DFT results

Ta2MnCoIr2Zn2 in P-4m2, no. 115 by r2SCAN → electrons per atom (filled shells, Ir 5d) 8.1, band centre from the Fermi level (filled shells, Ir 5d) -3.62 eV, electrons per atom (filled shells, Zn 3d) 9.9, band centre from the Fermi level (filled shells, Zn 3d) -7.46 eV
Hf5Ti5Ge6 in Amm2 by r2SCAN → electrons per atom (filled shells, Hf 5d) 3.1, band centre from the Fermi level (filled shells, Hf 5d) -2.26 eV, electrons per atom (filled shells, Ti 3d) 2.9, band centre from the Fermi level (filled shells, Ti 3d) -1.58 eV, electrons per atom (filled shells, Ge 4s) 1.3, band centre from the Fermi level (filled shells, Ge 4s) -9.32 eV